DFT results

Within r²SCAN, the (110) surface of BaReO3 in Pm-3m is found to have a surface energy γ of 1.41 J m-2.
Within r2SCAN+rVV10, a NaGaSe$_2$(102) slab in I$\bar{4}$2d is found to have a surface energy γ of 0.52 J m-2.
Within r²SCAN, the (101) surface of OsBeSi in Fdd2 (remark: may be polar) is found to have a surface energy γ of 2.78 J m-2.
The (010) surface of K3WAsSe3 in Pnma was studied in r²SCAN, where its surface energy γ equals 0.20 J m-2.